DFT results

rhombohedral Sc2InAlN4 in R-3m by LDA (VWN) → harmonic mean of the directional hole effective masses 0.636 m_e